Computed values

| compound | space group | system | method | remark | result |
|---|---|---|---|---|---|
| amorphous Ga-Zn oxide (Ga:Zn = 5:1) | - | O atom (neighbours Ga at 1.80 Å (which has 4 O), Zn at 1.92 Å (4 O), Ga at 1.93 Å (5 O)), defect-free, quenched sample 6, 1 eV broadening, energy scale calibrated to ZnO's measured peak | LAK with a full core hole on r²SCAN geometries | such values missed their lab check; a learned potential made the glass | E_onset (O K-edge, σ = 0.25 Mb) 532.75 eV; O K-edge XAS centroid (528–548 eV) 538.97 eV; position of the 1st of 3 absorption peaks at the O K edge 534.7 eV; energy position of oxygen K-edge XANES peak 2 of 3 536.5 eV; O K-edge absorption peak energy (3rd of 3 peaks) 543.9 eV |
| a parallel bilayer of CdI2-type ZnCl2 on GaS in AbbA BcA stacking | - | sites lettered from the bottom, anions in capitals, strained to a common lattice | r²SCAN+rVV10 | not checked against measurements | E_VBM relative to the top-surface vacuum level, at k = Γ + 0.27(K − Γ) -6.415 eV; VBM weight on layer 1 from the bottom 97 %; VBM weight on layer 2 from the bottom 3 %; conduction band minimum at M relative to the top vacuum level -3.636 eV; contribution of layer 1 from the bottom to the conduction band minimum 96 %; contribution of layer 2 from the bottom to the conduction band minimum 4 % |
| amorphous In-Ga-Zn oxide (In:Ga:Zn = 1:3:6) | - | O atom (bonded to 1 In and 3 Zn; to 1 In, 1 Ga and 2 Zn without the defect; 3.60 Å from the defect) at an O vacancy (charge 0; the missing O was bonded to 2 Ga and 1 Zn; nearest metals Ga at 1.0 Å, Ga at 2.0 Å, Zn at 2.4 Å, Zn at 3.1 Å and Zn at 3.6 Å) | r²SCAN | such values missed their lab check; a learned potential made the glass; the sign means little, as η is near 1 | oxygen-17 quadrupolar coupling C_Q -1.79 MHz; EFG asymmetry parameter η 0.92 |
| SiH3SiHSiH3 adsorbed on the Si-terminated (10-12) face of NbSi2 after preadsorption of 7.8 CH3O species per nm² | - | lateral cell area: 1.53 nm² | rev-vdW-DF2 | this method missed its lab check on clean surfaces; the surface itself rearranges; the layer rearranges into a higher form than its reference, and a lower one may exist; an adsorbed state may be short-lived | coverage-induced change in adsorption energy from the clean surface (positive if weaker) 2.29 eV |
| the reaction Ir(EtCp)(chd)* → Ir(cyclo[C(CHCH3)CHCHCHCH])(chd)* + H* on Ir(111) precovered with 3.7 NH per nm² | - | 1.61 nm² cell, chd: 1,3-cyclohexadiene | optB88-vdW//rev-vdW-DF2 | the same calculation in rev-vdW-DF2 missed its lab check on clean surfaces' barriers; the layer has a lower arrangement that the search missed; the search may have missed a lower arrangement of the layer; any barrier to entering the layer is left out | transition-state energy relative to the gas-phase reactant 0.19 eV |
| a-Nb2O5 | - | one triplet O2 molecule, at one cell's bottleneck, in a ring of 5 Nb and 5 O atoms, centred 2.16 Å from the nearest atom of the undisturbed glass, closest contact O to O 2.47 Å | r²SCAN on r²SCAN+rVV10 geometries | not checked against measurements; a learned potential made the glass; the search can miss sites where the gas takes an electron or reacts | gas permeation barrier, taken as the maximum insertion energy along the easiest path through the glass with respect to the free gas 1.60 eV; bottleneck energy of the easiest diffusion path through the glass, relative to the most stable site 1.47 eV |
| GaSb | F-43m | Zn on Ga's site at the Sb core of the 90° Shockley partial, Burgers vector 1/6⟨112⟩, line along ⟨110⟩, glide plane (111), core structure: glide set, with the double-period reconstruction, one defect per 17.3 Å of line | HSE06 on r²SCAN geometries | not checked against measurements; an electronic state is unsure | most stable charge state at the dislocation core with the Fermi level at mid-gap -1 e; lowest-formation-energy charge state in the bulk crystal, EF at midgap -1 e |
| CH2 adsorbed on Ru(0001) precovered with 11.8 F per nm² | - | 1.02 nm² cell | r²SCAN+rVV10//rev-vdW-DF2 | the same calculation in rev-vdW-DF2 missed its lab check on clean surfaces | formation energy relative to CH4(g) and H2(g) 1.42 eV; coverage-induced change in adsorption energy from the clean surface (positive if weaker) 1.05 eV |
| vacant O site near the boundary between non-crystalline La2O3 and non-crystalline SiO2 | - | distance to interface 2 = 4.0 Å, in a-La2O3, La coordination number 4 | r²SCAN | one site in one model; the glass itself may hold the carrier; the same calculation in HSE06 missed its lab check | (0/-1) charge transition level above the a-La2O3 VBM 3.52 eV |
| reaction Cu(P(CH3)3)(Cp)* → Cu(P(CH3)3)* + (Cp)* on Al/Cu-terminated θ-CuAl2(101) | - | - | r²SCAN+rVV10//rev-vdW-DF2 | the same calculation in rev-vdW-DF2 missed its lab check; a bond is so stretched that an adsorbate may be little more than its pieces; the saddle has no imaginary mode on a rigid slab | activation energy from the adsorbed reactant 0.03 eV |
| trigonal Ni2Al3 intermetallic | P-3m1 | K diffusion by exchange with a vacancy, substitutional on the Ni site, paired with V_Ni | optB86b-vdW on r²SCAN geometries | the same calculation in r2SCAN missed its lab check; an upper bound | activation energy of diffusion at a fixed vacancy concentration 0.53 eV |
| the reaction CH3N(CH)CH2CN(CH)CH3* → CH3N(C)CH2CN(CH)CH3* + H* on Co(0001) | - | - | RPBE//rev-vdW-DF2 | the program warned about an electronic state | activation energy from the adsorbed reactant 0.15 eV |
| rhombohedral ordered PbZr0.5Ti0.5O3 | R3m | Ni on the Ti site (Ni_Ti) | r²SCAN | - | nearest-neighbor Ni-O distance (charge state -2) 2.04 Å; distance of the Ni atom from the lattice site, charge -2 0.08 Å; nearest-neighbor Ni-O distance (charge state -4) 1.82 Å; distance of the Ni atom from the lattice site, charge -4 1.19 Å |
| β-Si3N4(0001) surface terminated with 6.0 NH2 and 6.0 NH per nm² | - | gain peak (mostly the antisymmetric C-H stretch of CH3 bonded to C) in the infrared difference spectrum (after less before, reacting groups only, field normal to the surface, 20 cm-1 line width) of the step N-H* + Si(nPr)(OMe)3 → N-Si(nPr)(OMe)2* + MeOH, A_cell = 1.5 nm² | r²SCAN+rVV10 | such values missed their lab check in r2SCAN+rVV10; the product may have lower forms | harmonic vibrational frequency 3077 cm-1 |
| hexagonal molybdenum monophosphide (MoP) | P-6m2 | Ca diffusion by exchange with a vacancy, substitutional on the Mo site, paired with V_Mo | RPBE on r²SCAN geometries | the same calculation in r2SCAN missed its lab check; a structure wasn't relaxed in its final electronic state | activation energy of diffusion at a fixed vacancy concentration 3.48 eV |
| SiH2Cl2 adsorbed on silicon-terminated IrSi(011) (lattice axes b < a < c) with a precoverage of 19.1 Ir per nm² | - | lateral cell area: 1.57 nm² | rev-vdW-DF2 | this method missed its lab check on clean surfaces; the surface itself rearranges; it may split as it lands | adsorption energy (negative values indicate binding) -0.74 eV |
| aqueous [TiF3(OH)2]²⁻ | - | trigonal bipyramidal, doublet | ωB97M-V/SMD//B3LYP-D4 with no outer waters | - | lowest Ti–F bond order (Wiberg) 0.42; maximum Ti–F bond order (Wiberg) 0.59; WBI(Ti–OH) 0.64 |
| amorphous In-Ga-Zn-O (In:Ga:Zn = 1:3:2) | - | O atom (bonded to 2 Ga and 2 Zn at 1.89 to 2.32 Å), no defects, quench #6 | r²SCAN | such values missed their lab check; a learned potential made the glass | oxygen-17 quadrupolar coupling C_Q 3.21 MHz; EFG asymmetry parameter η 0.22 |
| amorphous In-Ga-O with In:Ga = 1:2 | - | Ga atom (bonded to 5 O at 1.85 to 2.04 Å), no defects, quench #7 | r²SCAN | such values missed their lab check; a learned potential made the glass | C_Q(⁷¹Ga) -10.7 MHz; EFG asymmetry parameter η 0.54 |
| BAs (F-43m) with Zn on 6.25% of the B sites (2.3×10²¹ cm⁻³) | - | periodic array of neutral dopants, at the undoped r2SCAN lattice, no spin-orbit coupling | LAK on r²SCAN geometries | not checked against measurements | root-mean-square matrix element for hole scattering by dopants, multiplied by the cell volume, at wavevector transfer 0.93 Å⁻¹ and 0.52 eV from the band edge 140 eV Å³ |
| MoF5* + H* → MoF4* + HF* step on the (110) facet of tetragonal-phase MoSi2 with Mo/Si termination | - | - | harmonic transition-state theory on RPBE//rev-vdW-DF2 | - | log10 of the forward rate constant in s⁻¹ at 200 °C, per site at unit coverages -3.8; log10 of the forward rate constant in s⁻¹ at 300 °C, per site at unit coverages -1.0; log10 of the forward rate constant in s⁻¹ at 400 °C, per site at unit coverages 1.0; log10 of the reverse rate constant in s⁻¹ at 300 °C, per site at unit coverages 0.3 |
| ordered Hf0.5Zr0.5O2 | Pc | complex of Y on the Zr site and the H interstitial (Y_Zr–H_i), overall spin moment 0 μB when the defect charge is 0, 1 μB when it is -1 | HISS | one charge is never the lowest (negative U); such values missed their lab check | Franck-Condon photoionization energy for electron release from charge -1 1.54 eV |
| clean rutile GeO2(110) surface | - | etch step *GeCl2 + HCl(g) → *GeCl2-Cl + H (on 1 O) (HCl splitting its H-Cl bond; once the site has reacted with 2 HCl), 1.07 nm² slab model | r²SCAN+rVV10 | not checked against measurements; other bonds change too; sensitive to the slab's thickness | Ea (reverse) 1.39 eV |
| cubic BAs | F-43m | interstitial Ti, charge +1, 3 unpaired electrons, no free-carrier scattering, 1e20 defects/cm³ | HSE06 (partly with r²SCAN force constants) + T-matrix and Boltzmann transport | the same calculation in r2SCAN missed its lab check on dopants that give free carriers; leaves out scattering by the defect's spin or reorientation | mean phonon scattering rate at 1.5 THz due solely to defect-induced IFC changes 0.21 ns⁻¹; mean phonon scattering rate at 2 THz due solely to defect-induced IFC changes 0.72 ns⁻¹; mean phonon scattering rate at 3 THz due solely to defect-induced IFC changes 4.8 ns⁻¹; mean phonon scattering rate at 4 THz due solely to defect-induced IFC changes 34 ns⁻¹; mean phonon scattering rate at 6 THz due solely to defect-induced IFC changes 120 ns⁻¹; mean phonon scattering rate at 8 THz due solely to defect-induced IFC changes 110 ns⁻¹ |